Calculated properties

When In substituting for Si in CaMoSiO5 (space group C2/c) (1 in 4) is calculated with r²SCAN, the substitutional energy is 4.7 eV.